Calculated properties

compound, space group, functional, critical temperature within the anisotropic Migdal–Eliashberg formalism [K]
RaPdHg, "P6_3/mmc, hexagonal", anisotropic Eliashberg theory in PBEsol, 0.0
YTe3, "Cmcm, orthorhombic", anisotropic Eliashberg theory in PBEsol, 0.2
LiZr2MoIn2, "P4/mmm, tetragonal", anisotropic Eliashberg theory in PBEsol, 6.5
Sc3PbN, "Pm-3m, cubic", anisotropic Eliashberg theory in PBEsol, 1.2